Calculated properties

2H-WS2 (space group P63/mmc), Zn on W's site
functional: HSE06 hybrid DFT
nearest-neighbor Zn-S distance (charge state 0): 2.47 Å
Zn displacement from the ideal lattice site, charge state 0: 0.12 Å
nearest-neighbor Zn-S distance (charge state -1): 2.46 Å
Zn displacement from the ideal lattice site, charge state -1: 0.07 Å